{"compound": "gaseous IrS2", "system": "name: iridium disulfide", "method": "ωB97X-D3(BJ)", "center-to-ligand Ir-S separation [Å]": 2.042, "sulfur–iridium–sulfur angle [deg]": 122}